First-principles data

We ran r2SCAN on Ti2VNi12Al (space group P-6m2, No. 187) and found that its shear modulus G is 108 GPa and its Young's modulus is 277 GPa.